DFT results

Au-Cu-Sn compound AuCu₇Sn₈ [P3̄m1, #164], neutral tin vacancy defect (Vac(Sn)) (site 3 of 4), 48-atom simulation cell
functional: r2SCAN
mean outward shift of the defect site's first shell of neighbours: 0.026 Å
largest shift of a host atom: 0.081 Å

Sc₄AuSeS₂ [P2/m, #10], neutral selenium-on-sulfur antisite defect (Se(S)) (site 1 of 2), 32-atom simulation cell
functional: r2SCAN
mean outward shift of the defect site's first shell of neighbours: 0.079 Å
largest shift of a host atom: 0.089 Å

GeSiCSn [Pm, #6], neutral germanium vacancy defect (Vac(Ge)) (next to 1 Si and 3 Sn), 32-atom simulation cell
functional: r2SCAN
mean outward shift of the defect site's first shell of neighbours: -0.150 Å
largest shift of a host atom: 0.382 Å

Mg-Au-Bi compound MgAu₅Bi [P4/mmm, #123], neutral gold-on-bismuth antisite defect (Au(Bi)), 28-atom simulation cell
functional: r2SCAN
mean outward shift of the defect site's first shell of neighbours: -0.098 Å
largest shift of a host atom: 0.106 Å

Ba-Mg-La compound Ba₄Mg₅La [P4/mmm, #123], neutral barium vacancy defect (Vac(Ba)) (8-fold site), 40-atom simulation cell
functional: r2SCAN
mean outward shift of the defect site's first shell of neighbours: -0.775 Å
largest shift of a host atom: 0.784 Å

Mg-Sc-Zn compound Mg₂ScZn [F4̄3m, #216], neutral magnesium vacancy defect (Vac(Mg)) (next to 4 Mg and 4 Zn), 32-atom simulation cell
functional: r2SCAN
mean outward shift of the defect site's first shell of neighbours: -0.399 Å
largest shift of a host atom: 0.800 Å

InAl₃As₃Sb [Pm, #6], neutral antimony-on-arsenic antisite defect (Sb(As)) (next to 3 Al and 1 In), 32-atom simulation cell
functional: r2SCAN
mean outward shift of the defect site's first shell of neighbours: 0.139 Å
largest shift of a host atom: 0.143 Å

Pt₅Se₈Te₂ [P3̄m1, #164], neutral platinum vacancy defect (Vac(Pt)) (site 2 of 3), 45-atom simulation cell
functional: r2SCAN+D3(BJ)
mean outward shift of the defect site's first shell of neighbours: 0.068 Å
largest shift of a host atom: 0.331 Å

Ta2NbRu [Fm-3m], neutral Nb vacancy, 32-atom cell
functional: r2SCAN
mean outward shift of the defect site's first shell of neighbours: -0.069 Å
largest shift of a host atom: 0.069 Å

SrCaNI [P6₃mc, #186], neutral nitrogen vacancy defect (Vac(N)), 32-atom simulation cell
functional: r2SCAN
mean outward shift of the defect site's first shell of neighbours: 0.180 Å
largest shift of a host atom: 0.195 Å

Mo4S5Te3 [Pm], neutral Te-on-S antisite (site 5 of 5), 24-atom cell
functional: r2SCAN+D3(BJ)
mean outward shift of the defect site's first shell of neighbours: 0.065 Å
largest shift of a host atom: 0.116 Å

lead tin selenide (PbSnSe₂) [P1̄, #2], neutral selenium vacancy defect (Vac(Se)) (next to 4 Pb and 2 Sn), 32-atom simulation cell
functional: r2SCAN
mean outward shift of the defect site's first shell of neighbours: -0.080 Å
largest shift of a host atom: 0.154 Å

SnGeSi [I-4m2], neutral Si vacancy (next to 4 Ge), 30-atom cell
functional: r2SCAN
mean outward shift of the defect site's first shell of neighbours: -0.269 Å
largest shift of a host atom: 0.309 Å

InGaPSb [I2₁2₁2₁, #24], neutral indium-on-phosphorus antisite defect (In(P)), 32-atom simulation cell
functional: r2SCAN
mean outward shift of the defect site's first shell of neighbours: 0.191 Å
largest shift of a host atom: 0.240 Å

Ru-Co-Ni-Al compound RuCo₂NiAl₄ [P4/mmm, #123], neutral ruthenium vacancy defect (Vac(Ru)), 32-atom simulation cell
functional: r2SCAN
mean outward shift of the defect site's first shell of neighbours: -0.063 Å
largest shift of a host atom: 0.066 Å

ruthenium cobalt silicide (RuCo₃Si₈) [Fmmm, #69], neutral ruthenium-on-silicon antisite defect (Ru(Si)), 24-atom simulation cell
functional: r2SCAN
mean outward shift of the defect site's first shell of neighbours: 0.013 Å
largest shift of a host atom: 0.054 Å

SnSi₈C [P1, #1], neutral silicon vacancy defect (Vac(Si)) (site 7 of 8), 30-atom simulation cell
functional: r2SCAN
mean outward shift of the defect site's first shell of neighbours: -0.145 Å
largest shift of a host atom: 0.462 Å

Mg4RhGa [I4/mcm], neutral Mg vacancy, 24-atom cell
functional: r2SCAN
mean outward shift of the defect site's first shell of neighbours: -0.053 Å
largest shift of a host atom: 0.480 Å

MoZn3 [Pm-3m], neutral Mo-on-Zn antisite, 32-atom cell
functional: r2SCAN
mean outward shift of the defect site's first shell of neighbours: 0.002 Å
largest shift of a host atom: 0.037 Å

Ag-In-Bi compound Ag₉In₂Bi [P4/mmm, #123], neutral silver vacancy defect (Vac(Ag)) (site 1 of 4), 24-atom simulation cell
functional: r2SCAN
mean outward shift of the defect site's first shell of neighbours: -0.017 Å
largest shift of a host atom: 0.031 Å

CsScCdCl6 [P312], neutral Cl vacancy, 27-atom cell
functional: HSE06
remark: doubtful: the cell's symmetry or starting geometry may have kept it from a lower structure
mean outward shift of the defect site's first shell of neighbours: 0.356 Å
largest shift of a host atom: 0.449 Å

tin silicide (SnSi₃) [P4̄m2, #115], neutral tin-on-silicon antisite defect (Sn(Si)) (site 3 of 5), 24-atom simulation cell
functional: r2SCAN
mean outward shift of the defect site's first shell of neighbours: 0.152 Å
largest shift of a host atom: 0.154 Å

lanthanum copper aluminum silicide (LaCuAlSi₂) [I4̄m2, #119], neutral aluminum vacancy defect (Vac(Al)), 25-atom simulation cell
functional: r2SCAN
mean outward shift of the defect site's first shell of neighbours: -0.149 Å
largest shift of a host atom: 0.155 Å

In₆P₂As₃Sb [P1, #1], neutral antimony-on-arsenic antisite defect (Sb(As)) (site 1 of 3), 24-atom simulation cell
functional: r2SCAN
mean outward shift of the defect site's first shell of neighbours: 0.117 Å
largest shift of a host atom: 0.140 Å

inverse spinel dicobalt titanate [Imma, #74], neutral titanium-on-cobalt antisite defect (Ti(Co)) (6-fold site), 28-atom simulation cell
functional: r2SCAN
remark: not the ground state
mean outward shift of the defect site's first shell of neighbours: -0.110 Å
largest shift of a host atom: 0.148 Å

TaNb5V2C4 [Pm], neutral V vacancy (site 1 of 2), 24-atom cell
functional: r2SCAN
mean outward shift of the defect site's first shell of neighbours: 0.092 Å
largest shift of a host atom: 0.131 Å

Rb₂TcCl₆ (rubidium hexachlorotechnetate) [Fm3̄m, #225], neutral chlorine vacancy defect (Vac(Cl)), 36-atom simulation cell
functional: r2SCAN
mean outward shift of the defect site's first shell of neighbours: 0.296 Å
largest shift of a host atom: 0.296 Å

ScInGaN3 [C2], neutral Sc vacancy (site 2 of 2), 48-atom cell
functional: r2SCAN
mean outward shift of the defect site's first shell of neighbours: 0.156 Å
largest shift of a host atom: 0.302 Å

ZrCuSi2 [P4/nmm], neutral Si-on-Cu antisite, 32-atom cell
functional: r2SCAN
mean outward shift of the defect site's first shell of neighbours: 0.025 Å
largest shift of a host atom: 0.124 Å

NaGaAs [C2/m], neutral Ga-on-As antisite, 36-atom cell
functional: r2SCAN
mean outward shift of the defect site's first shell of neighbours: -0.022 Å
largest shift of a host atom: 0.191 Å

Hf2Zr5C3N4 [Cm], neutral Zr vacancy (site 2 of 5), 42-atom cell
functional: r2SCAN
mean outward shift of the defect site's first shell of neighbours: 0.140 Å
largest shift of a host atom: 0.161 Å

magnesium nickel germanide (MgNi₉Ge₂) [P4/mmm, #123], neutral nickel vacancy defect (Vac(Ni)) (site 1 of 4), 48-atom simulation cell
functional: r2SCAN
mean outward shift of the defect site's first shell of neighbours: -0.012 Å
largest shift of a host atom: 0.174 Å